Simulation summary

Within HSE06+D3, C5H5FIN (P2_1/m) (at 1.5 GPa) is found to have a computed smallest direct gap of 3.008 eV.

PbHgSe2 (P3m1) was studied in HSE06, where its computed smallest direct gap equals 1.145 eV.

ruthenium tetroxide (C2/c) (+1.5% uniaxial strain along [100]) was studied in r2SCAN+D3(BJ), where its computed smallest direct gap equals 2.657 eV.

Pb4SnSe5 (R-3m) (at 4.5 GPa) was studied in HSE06, where its computed smallest direct gap equals 0.177 eV.

CsKAu2Cl8 (C2) (+1.5% shear strain between [010] and [001]) was studied in mBJ, where its computed smallest direct gap equals 2.762 eV.

Within r2SCAN0, ordered Sc0.25Ga0.75N (P-43m) is found to have a computed smallest direct gap of 4.702 eV.

C5H10N2Te2 (C2/c) was studied in HSE06+D3(BJ), where its computed smallest direct gap equals 2.164 eV and its hole mass (harmonic mean over directions) equals 0.914 m_e.

XeC2O4F2 (C2/m) (-3% biaxial strain in the (100) plane) was studied in HSE06+D3(BJ), where its computed smallest direct gap equals 5.507 eV and its mean in-plane stress, positive in tension equals -0.310 GPa.

Cu2ZnCdGa2S6 (P1) (+1.2% biaxial strain in the (001) plane) was studied in HSE06, where its computed smallest direct gap equals 1.597 eV, its hole mass (harmonic mean over directions) equals 0.522 m_e, its energy relative to the unstrained cell equals 2.646 meV/atom and its mean in-plane stress, positive in tension equals 1.718 GPa.

Within HSE06+D3, Ga5Al3TeSe7 (P3m1) (at 6 GPa) is found to have a computed smallest direct gap of 1.712 eV and a hole mass (harmonic mean over directions) of 0.274 m_e.

PbHg2SeTe2 (P3m1) (on the lattice of PbCd2SeTe2) was studied in r²SCAN, where its computed smallest direct gap equals 0.375 eV.

Within r2SCAN0, lead metatantalate (P4/mmm) is found to have a computed smallest direct gap of 4.904 eV.

InGa7Se7S (P3m1) (at 3 GPa) was studied in HSE06@PBE, where its computed smallest direct gap equals 1.663 eV.

Within GGA-PBEsol, SrGaBO4 (Pnma) is found to have a computed smallest direct gap of 3.801 eV.

mercury tungstate (I4_1/a) was studied in revPBE0, where its computed smallest direct gap equals 4.326 eV.

Within HISS, C3H5N9 (P-1) (-2% biaxial strain in the (001) plane) is found to have a computed smallest direct gap of 5.353 eV and a hole mass (harmonic mean over directions) of 4.900 m_e.